Simulation summary

We ran rev-vdW-DF2 on an adatom of Al on the Se face of free-standing Janus 2H-MoSSe monolayer (remark: such values missed their lab check) and found that its (0/+) level relative to the valence band maximum is 1.12 eV, its (0/+) level's depth below the conduction band minimum is 0.50 eV, its defect level ε(+1/0) with respect to the vacuum level is -4.75 eV, its (−/0) level relative to the valence band maximum is 1.86 eV, its (−/0) level's depth below the conduction band minimum is -0.25 eV and its defect level ε(0/-1) with respect to the vacuum level is -4.00 eV.
When the reaction HfCp(NH)Cl2* → HfCp(NH)Cl* + Cl* on Hf/N-terminated HfN(100) is calculated with r2SCAN+rVV10//rev-vdW-DF2 (remark: this method puts whole depositions too far uphill), the energy change of the surface reaction, each species adsorbed on its own is -0.21 eV.
When HBr on alpha-Al$_2$O$_3$(1-102) bearing 4.1 singly coordinated OH and 4.1 bridging OH per nm² (coverage 0.82 per nm², reacted: split into Br (on Al) and H (on O), 1 Br-H bond opened) is calculated with RPBE-D3//r2SCAN+rVV10 (remark: not checked against measurements; other products may be lower), the reactive adsorption energy from the gas (negative if exothermic) is -1.90 eV.
We ran DFT-HSE06 on a C-for-B substitution paired with a C-for-N substitution in cubic boron nitride (charge +1, spin 1/2, about Cs symmetry, nucleus: B with 3 N at 1.53 to 1.54 Å and 1 C at 1.72 Å, 1.72 Å from the atom with the most spin) (remark: in a test radical the isotropic part was over 25% off the all-electron value) and found that its smallest-magnitude principal value of the ¹¹B hyperfine tensor is -7.90 MHz, its principal ¹¹B hyperfine coupling constant with the second-largest absolute value is -8.18 MHz, its boron-11 HFC principal value (largest in magnitude) is 27.9 MHz and its core spin-polarisation contribution to the ¹¹B Fermi contact term is -11.9 MHz.
We ran r2SCAN+rVV10 on (Ca, O)-codoped Al$_{0.75}$Sc$_{0.25}$N in the layered hexagonal structure (buckling fixed at zero, 2.08% cation and 2.08% anion substitution, respectively) (relaxed lattice parameters and positions (zero stress), one Al$_{35}$Sc$_{12}$CaN$_{47}$O SQS, no configurational averaging) and found that its effective CN of N is 4.6, its average length of bonds to N is 1.999 Å, its effective CN of O is 3.7 and its average length of bonds to O is 2.017 Å.
When a suspended (11-20)-oriented film, 0.85 nm in thickness, of hexagonal Al-Ir compound Al$_3$Ir (#194) (conduction along [0001] at 300 K, 4 atomic planes thick) is calculated with PBEsol on rescaled r2SCAN geometries (remark: not checked against measurements), the Sharvin conductance per unit width is 3.14 G₀/nm, the Sharvin conductance per unit area is 0.285 ×10¹⁵ S/m², the ballistic conductance per unit area relative to bulk is 0.727 and the conductivity normalised by its bulk value at the same constant τ is 0.530.
We ran transition-state theory on HSE06-D3(BJ)//r2SCAN+rVV10 with a CCSD(T) cluster correction on the reaction OH* + NH3 → NH2* + H2O (surface group's replacement) on SiO$_2$(101) (α-cristobalite, 4.9 single silanols/nm²) (1.63 nm² surface cell) (remark: not checked against measurements; a higher saddle may lie on the way) and found that its common logarithm of the reaction rate in s⁻¹ per open site under 1 Torr of reactant gas at 100 °C is -15.3, its common logarithm of the reaction rate in s⁻¹ per open site under 1 Torr of reactant gas at 200 °C is -11.8, its common logarithm of the reaction rate in s⁻¹ per open site under 1 Torr of reactant gas at 300 °C is -9.5, its common logarithm of the reaction rate in s⁻¹ per open site under 1 Torr of reactant gas at 400 °C is -7.8, its log_10 k(100 °C) for barrier crossing by the adsorbed reactant (k in s⁻¹) is -14.1 and its log_10 k(200 °C) for barrier crossing by the adsorbed reactant (k in s⁻¹) is -8.8.
We ran rev-vdW-DF2 on CO on Se's site in free-standing monolayer 1T-PtSe2 and found that its charge state with the lowest formation energy at midgap E$_F$ is 0.00 e.